Calculated properties

Within r2SCAN meta-GGA, SnGeSi2 (space group P2/m) is found to have a total magnetic moment per atom of 0.00 μ_B/atom.
Ni1 S5 Ti1 Y1 (space group C2/m) was studied in r2SCAN+rVV10, where its total magnetic moment per atom equals 0.01 μ_B/atom.
Si3B10C (space group Cm) was studied in r2SCAN meta-GGA, where its total magnetic moment per atom equals 0.00 μ_B/atom.
Within r2SCAN meta-GGA, Al3 Ni2 Y1 (space group P6/mmm) is found to have a total magnetic moment per atom of 0.00 μ_B/atom.
Within r2SCAN+rVV10, MnS (space group P-3m1) is found to have a total magnetic moment per atom of 0.00 μ_B/atom.
Within r2SCAN+U, Co2 Ge1 O5 (space group C2/c) is found to have a total magnetic moment per atom of 0.00 μ_B/atom.
Cu1 Si1 V1 (space group P4/nmm) was studied in r2SCAN meta-GGA, where its total magnetic moment per atom equals 0.00 μ_B/atom.
Within r2SCAN meta-GGA, Heusler Ir2MnGa is found to have a total magnetic moment per atom of 0.00 μ_B/atom.